DFT results

amorphous W36Si14N50 with one added Zn atom, optimized from starting points in the largest free-volume pockets, avg. over sites | RPBE on r2SCAN geometries (remark: the same calculation in r2SCAN missed its lab check; a learned potential made the glass; some hops end in hardly any well; single hops understate the barrier to diffusion) | barrier of the easiest single hop 0.99 eV | solution energy at the easiest hop's saddle (against bulk Zn) 1.62 eV
amorphous Pd80Si20 with one added Be atom, optimized from starting points in the largest free-volume pockets, avg. over sites | RPBE on r2SCAN geometries (remark: the same calculation in r2SCAN missed its lab check; a learned potential made the glass; single hops understate the barrier to diffusion) | barrier of the easiest single hop 0.58 eV
amorphous Ti37Al27C36 with one added Sb atom, optimized from starting points in the largest free-volume pockets, avg. over sites | DFT (r2SCAN) (remark: this method missed its lab check; a learned potential made the glass; other atoms move most in some hops; single hops understate the barrier to diffusion) | barrier of the easiest single hop 1.82 eV
amorphous Ni60Nb40 with one added Be atom, optimized from starting points in the largest free-volume pockets, avg. over sites | RPBE on r2SCAN geometries (remark: the same calculation in r2SCAN missed its lab check; a learned potential made the glass; other atoms move most in some hops; single hops understate the barrier to diffusion) | barrier of the easiest single hop 1.04 eV
amorphous Ru37Ta37N26 with one added Hf atom, optimized from starting points in the largest free-volume pockets, avg. over sites | DFT (r2SCAN) (remark: this method missed its lab check; a learned potential made the glass; other atoms move most in some hops; single hops understate the barrier to diffusion) | barrier of the easiest single hop 2.21 eV | solution energy at the easiest hop's saddle (against bulk Hf) 1.30 eV
an extra Hf atom in amorphous W4N, relaxed from the largest voids, mean over sites | PBEsol on r2SCAN geometries (remark: the same calculation in r2SCAN missed its lab check; a learned potential made the glass; the glass settled further at some sites; single hops understate the barrier to diffusion) | barrier of the easiest single hop 3.20 eV | solution energy at the easiest hop's saddle (against bulk Hf) 2.90 eV
amorphous ZrB2 with one added Y atom, optimized from starting points in the largest free-volume pockets, avg. over sites | RPBE on r2SCAN geometries (remark: the same calculation in r2SCAN missed its lab check; a learned potential made the glass; the glass settled further at some sites; single hops understate the barrier to diffusion) | barrier of the easiest single hop 2.42 eV | solution energy at the easiest hop's saddle (against bulk Y) 3.87 eV
an extra K atom in amorphous Ta40W35Si25, relaxed from the largest voids, mean over sites | DFT (r2SCAN) (remark: this method missed its lab check; a learned potential made the glass; single hops understate the barrier to diffusion) | barrier of the easiest single hop 1.86 eV | solution energy at the easiest hop's saddle (against bulk K) 7.81 eV
an extra Ga atom in amorphous W36Si14N50, relaxed from the largest voids, mean over sites | DFT (r2SCAN) (remark: this method missed its lab check; a learned potential made the glass; the glass settled further at some sites; single hops understate the barrier to diffusion) | barrier of the easiest single hop 1.08 eV | solution energy at the easiest hop's saddle (against bulk Ga) 1.67 eV
amorphous Ru50Ti50 with one added W atom, optimized from starting points in the largest free-volume pockets, avg. over sites | DFT (r2SCAN) (remark: this method missed its lab check; a learned potential made the glass; single hops understate the barrier to diffusion) | barrier of the easiest single hop 1.03 eV
an extra P atom in amorphous Ru50Ti50, relaxed from the largest voids, mean over sites | DFT (r2SCAN) (remark: this method missed its lab check; a learned potential made the glass; the glass settled further at some sites; single hops understate the barrier to diffusion) | barrier of the easiest single hop 0.99 eV
amorphous Mo2C with one added Na atom, optimized from starting points in the largest free-volume pockets, avg. over sites | RPBE on r2SCAN geometries (remark: the same calculation in r2SCAN missed its lab check; a learned potential made the glass; a lower path may be missing; other atoms move most in some hops; single hops understate the barrier to diffusion) | barrier of the easiest single hop 2.02 eV | solution energy at the easiest hop's saddle (against bulk Na) 5.02 eV
amorphous Ta4N with one added Sb atom, optimized from starting points in the largest free-volume pockets, avg. over sites | PBEsol on r2SCAN geometries (remark: the same calculation in r2SCAN missed its lab check; a learned potential made the glass; the glass settled further at some sites; other atoms move most in some hops; single hops understate the barrier to diffusion) | barrier of the easiest single hop 2.24 eV | solution energy at the easiest hop's saddle (against bulk Sb) 2.03 eV
amorphous Mo2C with one added B atom, optimized from starting points in the largest free-volume pockets, avg. over sites | RPBE on r2SCAN geometries (remark: the same calculation in r2SCAN missed its lab check; a learned potential made the glass; single hops understate the barrier to diffusion) | barrier of the easiest single hop 0.74 eV | solution energy at the easiest hop's saddle (against bulk B) 0.62 eV
an extra Nb atom in amorphous Ta4N, relaxed from the largest voids, mean over sites | PBEsol on r2SCAN geometries (remark: the same calculation in r2SCAN missed its lab check; a learned potential made the glass; single hops understate the barrier to diffusion) | barrier of the easiest single hop 2.35 eV | solution energy at the easiest hop's saddle (against bulk Nb) 2.40 eV
amorphous NbN with one added V atom, optimized from starting points in the largest free-volume pockets, avg. over sites | DFT (r2SCAN) (remark: this method missed its lab check; a learned potential made the glass; the electronic state varies in some hops; the glass settled further at some sites; other atoms move most in some hops; some hops don't start from their lowest state; single hops understate the barrier to diffusion) | barrier of the easiest single hop 1.74 eV | solution energy at the easiest hop's saddle (against bulk V) 1.20 eV